## Cu3Au-type Pt3Sn, (111) facet, 9.3 Å film
r²SCAN results
E_surf: 1.40 J/m^2